{"compound": "cubic Li₃Bi", "system": "+2.4% biaxial strain parallel to (001)", "method": "PBE+D3(BJ)", "lowest Γ-point phonon frequency excluding acoustic modes (imaginary reported as negative) [cm⁻¹]": 170.8}